[r²SCAN] tin at the Σ13 (314̄0)[0001] symmetric tilt boundary of hexagonal close-packed Ru, substitutional at the most compressed Ru site, one solute per 0.83 nm² (remark: this method missed its lab check): segregation energy from substitutional solution in bulk ruthenium (negative when the solute is bound) = -0.33 eV
[r²SCAN] Ag at the Ru(0001)/O-terminated α-quartz SiO₂(0001) coincidence interface, most stable interstitial site, 0.82 nm² per solute atom, 13:4 coincidence of surface unit cells, 13.9° in-plane rotation, strain in SiO₂ of -0.9% and -0.9% (remark: not checked against measurements; an idealized interface, with no sites tried inside the SiO2): segregation energy from substitutional solution in bulk ruthenium (negative when the solute is bound) = -1.29 eV